| formula | system | method | remark | A(¹¹⁹Sn) principal value (smallest in magnitude) [MHz] | ¹¹⁹Sn hyperfine A-tensor eigenvalue with the second-largest absolute value [MHz] | A(¹¹⁹Sn) principal value (largest in magnitude) [MHz] |
|---|---|---|---|---|---|---|
| rutile SnO<sub>2</sub> | Ga dopant on a Sn site next to a Sb dopant on a Sn site (Ga<sub>Sn</sub>–Sb<sub>Sn</sub>), charge +1, spin 1/2, about Cs symmetry, nucleus: Sn with 6 O at 2.07 Å, 4.66 Å from the atom with the most spin | DFT-HSE06 | the isotropic part lacks core polarization | 14.0 | 14.0 | 15.2 |